First-principles data

- moganite (SiO2), fluorine-for-oxygen substitution (FO), 8f (0.11, 0.16, 0.93): HSE06 (1-/1+) defect level above the top of the valence band 5.22 eV, (1-/1+) defect level below the bottom of the conduction band 2.55 eV
- C5H3ClCuNS (100) (#14), Cl termination above H: r²SCAN+rVV10 cleavage energy Ecl 16.4 meV/Å^2, direction-averaged surface stress (tensile positive) 0.0 N/m
- monoclinic Bi4Ti3O12, oxygen interstitial (O_i): HSE06 (remark: further charges may be stable) (2-/0) defect level above the top of the valence band 1.99 eV, (2-/0) defect level below the bottom of the conduction band 1.84 eV
- MgS2O7 (P-1), Mg vacancy, site 1a at 0 0 0: r²SCAN with HSE06 band edges (remark: further charges may be stable) (2-/1-) defect level above the top of the valence band 3.15 eV, (2-/1-) defect level below the bottom of the conduction band 4.72 eV
- Ag3PS4 (Pmn21), Br on S's site, site 4b at 0.22 0.66 0.57: r²SCAN with HSE06 band edges zero-phonon line (ZPL) for electron capture at q = 0 1.24 eV, relaxation energy E_rel (electron capture, initial charge 0) 1.12 eV, mean energy of the phonons coupled to electron capture by a center of charge 0 21 meV, classical CC-diagram barrier to nonradiative electron trapping by a defect of charge 0 0.00 eV
- ordered Mg0.5Cd0.5Te (#31), cadmium interstitial (Cd_i), optimal growth conditions for forming the defect: r²SCAN+rVV10 with HSE06 band edges (remark: further charges may be stable) E_form at the VBM (q = +2) -0.57 eV, E_form at the VBM (q = +1) 0.34 eV, E_form at the VBM (q = 0) 1.68 eV
- C6H8CdCl2N2 (#11), neutral vacancy on the carbon sublattice (VC), Wyckoff position 4f at (0.21, 0.16, 0.52), in the C-rich limit: r²SCAN+rVV10 formation energy E_f 0.74 eV
- ZrSi2O6 (#15), aluminum-for-silicon substitution (AlSi): r²SCAN with HSE06 band edges (remark: further charges may be stable) (1-/0) defect level above the top of the valence band 1.90 eV, (1-/0) defect level below the bottom of the conduction band 4.89 eV
- monoclinic ZrO2 (P21/c), H on O's site, site 4e at 0.43 0.17 0.66: HSE06 (0/1+) defect level above the top of the valence band 4.89 eV, (0/1+) defect level below the bottom of the conduction band 0.37 eV, (1-/0) defect level above the top of the valence band 5.12 eV, (1-/0) defect level below the bottom of the conduction band 0.14 eV
- ordered Mg0.25Zn0.75Se (#121), neutral vacancy on the selenium sublattice (VSe), selenium-rich environment: r2SCAN formation energy E_f 3.94 eV
- Sr2SnO4 (#64), hydrogen in an interstitial position (H_i), optimal growth conditions for forming the defect: r²SCAN with HSE06 band edges ΔHf (EF = E_VBM + Eg/2) 0.47 eV
- KHC2O4 (010) (#14), KO termination above O, from the bulk band edges: r²SCAN+rVV10 ionization potential 5.98 eV